r²SCAN predicts that RuTiYO<sub>6</sub> (Pmn2<sub>1</sub>) has a frequency of the softest optical mode at the Brillouin-zone center of 78 cm^-1.

r2SCAN, with a whole hole gives IrP3O9 (Cc) a full-core-hole (FCH) O 1s photoabsorption cross section at the lowest-energy peak of 0.396 Mb, a position of the first O K-edge XANES peak (full core hole) of 533.9 eV, an O K-edge energy at the first inflection point (full core hole) of 533.4 eV and a position of the oxygen K-edge absorption maximum in the full core-hole (FCH) approximation of 536.4 eV.

r2SCAN+U predicts that SrHfV2O8 (P-1) has an average volume per atom of 12.1 Å³ per atom.

r2SCAN+rVV10 gives (NO)(B2F7) (P1) a decomposition energy (negative if stable) of -11 meV atom⁻¹.

r2SCAN with the coupling to phonons gives Ti<sub>2</sub>Mg<sub>3</sub>Sc<sub>2</sub>B<sub>12</sub>N (R3m) a r2SCAN Sommerfeld coefficient of 10.78 mJ/(mol K²).

r2SCAN+U gives Mo<sub>3</sub>VO<sub>11</sub>F (P1) a heat of formation of -2.03 eV/atom.

r2SCAN+rVV10 predicts that ordered SnTe<sub>0.5</sub>S<sub>0.5</sub> (Pmc2<sub>1</sub>) has a heat of formation of -0.36 eV/atom.

r²SCAN gives GaScS<sub>3</sub> (Cc) an incompressibility of 29 GPa.

HSE06 gives Li3Al2(AsO4)3 (Ia-3d) an average volume per atom of 10.1 Å³ per atom.

r²SCAN predicts that AuVO3 (Pm-3m) has a ρ of 9.14 g cm⁻³, a decomposition energy (negative if stable) of 472 meV atom⁻¹, a cohesive energy E<sub>c</sub> of 4.61 eV/atom and a total DOS at the Fermi energy of 0.22 per eV per atom.

r2SCANh gives CdK<sub>2</sub>SiTe<sub>2</sub>Se<sub>2</sub> (Fmm2) a magnetic moment of 0.00 Bohr magnetons per atom.

r²SCAN predicts that the (1-10) surface plane of Ga<sub>3</sub>Si<sub>6</sub>P<sub>3</sub>N<sub>16</sub> (P1) (remark: may be polar) has an E<sub>surf</sub> of 2.49 J/m^2.

AMSET without the carriers' screening of phonons (r2SCAN's bands fitted to HSE06's, with spin-orbit coupling) predicts that BiSbSe<sub>3</sub>S (Cm) (temperature: 600, bands: hse06, carriers: electrons, doping: 19) has a Seebeck coefficient calculated with AMSET at 600 K and an electron concentration of 10¹⁹ cm⁻³ of -410 μV/K, an n-type PF_max at 600 K calculated with AMSET of 12.0 μW/(cm K²), an n-type PF_max at 600 K (AMSET, best axis) of 19.9 μW/(cm K²), an AMSET n-type PF_best/PF_worst at 600 K and the optimal doping for the best axis of 3.5 and a peak n-type ZT at 600 K with an assumed lattice thermal conductivity of 0.55.

HSE06 predicts that InSbS<sub>3</sub> (R3m) has a calculated E<sub>g</sub> (direct) of 1.38 eV and a calculated band gap in the presence of spin-orbit coupling of 1.24 eV.

r2SCANh gives AgBa<sub>2</sub>O<sub>4</sub> (I4/mmm) a calculated bandgap energy of 0.00 eV.

HSE06 gives BeP2 (Pna21) a calculated E<sub>g</sub> (direct) of 2.54 eV, a ρ of 2.41 g cm⁻³ and a decomposition energy (negative if stable) of 19 meV atom⁻¹. Measurements on BeP2 (phase not stated) find a density of 2.49 g/cm³.